Sc$_6$InGa (P4/mmm, tetragonal), Ta$_{\mathrm{Sc}}$ (next to 4 In and 8 Sc), 1 in 24 by PBEsol => density of states within about 0.4 eV of the Fermi level 1.297 states/eV per atom